Calculated properties

## RuCoNi2Si8 [R-3m]
PBEsol+DMFT results
long-time d-shell moment in the paramagnet (maximum over sites): 0.027 μB
largest unscreened (instantaneous) d-shell local moment: 1.342 μB
m*/m_band: 1.057

## Mn2CoIn [F-43m], (001) biaxial strain, ε = +3.6%
PBEsol+DMFT results
long-time d-shell moment in the paramagnet (maximum over sites): 3.366 μB
largest unscreened (instantaneous) d-shell local moment: 3.565 μB

## V3Fe4 [I4/mmm]
PBEsol+DMFT results
long-time d-shell moment in the paramagnet (maximum over sites): 1.175 μB
largest unscreened (instantaneous) d-shell local moment: 2.034 μB
m*/m_band: 2.609

## LiZrCoPb [F-43m]
PBEsol+DMFT results
long-time d-shell moment in the paramagnet (maximum over sites): 0.049 μB
largest unscreened (instantaneous) d-shell local moment: 1.400 μB

## TiRu2Ni [P4/mmm], on the lattice of WRu2Ni
PBEsol+DMFT results
long-time d-shell moment in the paramagnet (maximum over sites): 0.142 μB
largest unscreened (instantaneous) d-shell local moment: 1.573 μB
m*/m_band: 1.242

## FeAl2B2 [P4/mbm]
PBEsol+DMFT results
long-time d-shell moment in the paramagnet (maximum over sites): 0.243 μB
largest unscreened (instantaneous) d-shell local moment: 1.637 μB
m*/m_band: 1.305

## ZrCo2 [Fd-3m]
PBEsol+DMFT results
long-time d-shell moment in the paramagnet (maximum over sites): 0.224 μB
largest unscreened (instantaneous) d-shell local moment: 1.472 μB
m*/m_band: 1.400

## CoNi4 [I4/m]
PBEsol+DMFT results
long-time d-shell moment in the paramagnet (maximum over sites): 1.264 μB
largest unscreened (instantaneous) d-shell local moment: 1.744 μB
m*/m_band: 2.593

## cubic perovskite TlNiF3 [Pm-3m], +1% biaxial strain in the (110) plane
PBEsol+DMFT results
long-time d-shell moment in the paramagnet (maximum over sites): 1.938 μB
largest unscreened (instantaneous) d-shell local moment: 1.954 μB

## Ba2RuPbS6 [P4/mmm]
PBEsol+DMFT results
long-time d-shell moment in the paramagnet (maximum over sites): 1.832 μB
largest unscreened (instantaneous) d-shell local moment: 2.254 μB

## Co6CuAg [Pmm2], under 5 GPa
PBEsol+DMFT results
long-time d-shell moment in the paramagnet (maximum over sites): 1.276 μB
largest unscreened (instantaneous) d-shell local moment: 1.744 μB
m*/m_band: 3.180

## CoFe7 [Fm-3m]
PBEsol+DMFT results
long-time d-shell moment in the paramagnet (maximum over sites): 1.638 μB
largest unscreened (instantaneous) d-shell local moment: 2.340 μB
m*/m_band: 3.744

## BaFeGeO6 [P312], in the unit cell of BaRuGeO6
PBEsol+DMFT results
long-time d-shell moment in the paramagnet (maximum over sites): 2.270 μB
largest unscreened (instantaneous) d-shell local moment: 2.736 μB

## FeSi [P21/c], -0.8% uniaxial strain along [100]
PBEsol+DMFT results
long-time d-shell moment in the paramagnet (maximum over sites): 0.439 μB
largest unscreened (instantaneous) d-shell local moment: 1.677 μB
m*/m_band: 1.565

## Sr8Ir4CoPt3 [R3m]
PBEsol+DMFT results
long-time d-shell moment in the paramagnet (maximum over sites): 1.343 μB
largest unscreened (instantaneous) d-shell local moment: 1.720 μB

## C10H24Cu2N4O8 [P-1], at 2 GPa
PBEsol+DMFT results
remark: not the ground state
long-time d-shell moment in the paramagnet (maximum over sites): 0.817 μB
largest unscreened (instantaneous) d-shell local moment: 0.919 μB